compound & system & method & remark & result \\
\hline
H-covered Si(001)-2×1 with unrebonded SB steps & reaction Si3H8(g) + H* → SiH3* + Si2H6(g) (exchange with a surface group; the molecule's Si atom gives one of its own H atoms to the leaving group, and takes the surface's) at a surface Si atom at a step's edge, 4.73 nm² cell & r²SCAN+rVV10 & not checked against measurements & adsorption energy before reaction (negative if bound) -0.35 eV; overall reaction energy, from separated reactants to separated products -0.08 eV; energy of reaction from isolated reactants to adsorbed products, before any product desorbs -0.34 eV; E_des of the gaseous product 0.26 eV \\
α-cristobalite SiO2(101) with 4.9 F per nm² & etch step (*O)2SiF2 + CF2(g) → (*O)SiF2-CF2-*O (CF2 inserting into the Si-O back bond; once the site has reacted with 1 HF), 1.63 nm² cell & RPBE//r²SCAN+rVV10 & not checked against measurements & reactant adsorption energy (negative if bound) 0.09 eV; E(product) − E(separated reactants) -0.17 eV; reaction energy at the most favourable site found (product relative to separated reactants) -0.25 eV \\